Calculated properties

Y4Ag2In5 in P2/m
functional: DFT-r2SCAN
atomic volume: 25.0 Å³ per atom

C14H12O2S2 in P-1
functional: DFT-HSE06
calculated E_gap: 4.24 eV

EuZnAsH in P3m1
functional: r2SCAN shifted to the HSE06 gap
RI at 589 nm (polarization ⊥ c): 3.90
refractive index at 589 nm for light polarized along c: 3.70

P in Amm2, #38
functional: r2SCAN+rVV10
phosphorus 3p occupation number per atom: 3.3
phosphorus 3p band centre (filled states only, valence band top at zero): -4.36 eV

MgZrAgIn in Pmmm, #47
functional: DFT-r2SCAN
Drude plasma frequency: 4.21 eV
√⟨v_F²⟩: 5.11 ×10⁵ m/s
bulk resistivity × electron mean free path: 15.4 ×10⁻¹⁶ Ω m²
minimum unscreened plasma frequency: 3.43 eV
largest intraband plasma frequency: 4.95 eV
electrical resistivity times electron mean free path (ρ·λ) for transport along the best axis: 11.9 ×10⁻¹⁶ Ω m²

NaBaB5O9 in P21/c, #14
functional: DFT-r2SCAN
r²SCAN bandgap excluding SOC: 5.60 eV

Am4ZrO10 in R-3m, #166
functional: DFT-r2SCAN
J_s: 1.23 T
spin polarization of the density of states at the Fermi level: 100 %

MnPS in Pmn21, #31
functional: DFT-r2SCAN
11 component of the elastic stiffness tensor in Voigt notation: 90.2 GPa
12 component of the elastic stiffness tensor in Voigt notation: 28.5 GPa
13 component of the elastic stiffness tensor in Voigt notation: 35.4 GPa
22 component of the elastic stiffness tensor in Voigt notation: 137 GPa
23 component of the elastic stiffness tensor in Voigt notation: 48.4 GPa
33 component of the elastic stiffness tensor in Voigt notation: 114 GPa

ordered Hf0.25Zr0.75 in P63/mmc, #194
functional: DFT-r2SCAN
average atomic basin volume of hafnium from Bader analysis: 27.3 Å³
average atomic basin volume of zirconium from Bader analysis: 21.8 Å³

Ag2FeInO4 in P-3m1
functional: r2SCAN+U
Pugh's ratio B/G: 3.97
longitudinal wave speed c_L: 5.15 km/s
shear-wave speed c_s: 2.24 km/s
Debye-averaged speed of sound: 2.53 km/s
θ_Debye: 315 K
minimum lattice contribution to the thermal conductivity: 0.94 W/m-K

C6H12N2O5 in C2/c, #15
functional: DFT-HSE06
calculated minimum direct band gap: 7.32 eV
calculated band gap with SOC: 7.20 eV

CuMnAsS4 in Imma, #74
functional: DFT-r2SCAN
magnitude of C_Q(Mn): 3.06 MHz
highest ν_NQR(Mn): 0.899 MHz
electric field gradient (EFG) V_zz at arsenic nuclei: 1.84 ×10²¹ V/m²
asymmetry parameter of the electric field gradient at As: 0.29
magnitude of C_Q(As): 13.9 MHz
highest ν_NQR(As): 7.03 MHz